Calculated properties

Ca₂Ir₃ZnGa₄ [P-4m2] | DFT-r2SCAN | elastic constant C11 137 GPa | elastic constant C12 82.2 GPa | elastic constant C13 112 GPa | elastic constant C33 166 GPa | elastic constant C44 33.1 GPa | elastic constant C66 27.8 GPa
RhCu₃ [Cmmm] | DFT-r2SCAN | cell volume per atom 12 Å³/atom
CuInTeO₆ [P4₂nm] | DFT-HSE06 | computed minimum direct band gap 2.17 eV | computed SOC-corrected band gap 1.98 eV
Co2NiPt [Pmma] | DFT-r2SCAN | Fermi-level density of states g(EF) in the presence of SOC 0.75 per eV per atom | cohesive energy with SOC 4.81 eV atom⁻¹
C₁₄H₂₁N₃OS [P-1] | r2SCAN+rVV10 | S NQCC (absolute value) 36.5 MHz | max. NQR freq. (S) 18.9 MHz
CaGa3 [P63/mmc] | DFT-r2SCAN | (ρλ)_max (worst transport axis) 15.0 ×10⁻¹⁶ Ω m²
CsNp₂F₈ [C2/m], 237Np Mössbauer spectrum | DFT-r2SCAN | isomer shift at Np nuclei (NpAl₂ standard) 15 mm/s
InBi [Cmce] | r2SCAN+rVV10 | Fermi-level density of states g(EF) in the presence of SOC 0.63 per eV per atom
CaRh6Sb4 [P-6m2] | DFT-r2SCAN | CIE L* 77 | color coordinate a* -5 | CIELAB b* 4 | C* 6
Mo₉Se₁₁ [P6₃/m] | DFT-r2SCAN | shear modulus G 16.3 GPa | Young's modulus E 42.6 GPa | Poisson's ratio 0.31 | volumetric mass density 5.96 g/cc | B 32.2 GPa | Ranganathan–Ostoja-Starzewski anisotropy index 1.7
Sr₂IrSi₂ [C2/m] | DFT-r2SCAN | incompressibility 55 GPa
RaCaI4 [P2/c] | r2SCAN+rVV10 | computed minimum direct band gap 4.25 eV | computed SOC-corrected band gap 3.99 eV